Calculated properties

Within r2SCAN+rVV10, a rearranged form of α-cristobalite SiO2(101) with NH2, after replacing 0.6 NH2 per nm² by F (1.63 nm² cell) (remark: from a provisional projection; the surface is metastable, as it has a lower form) is found to have a mean F-Si ICOHP (added F bonded to 1 Si) of -8.96 eV and a mean F-Si bond order ICOBI (added F bonded to 1 Si) of 0.66.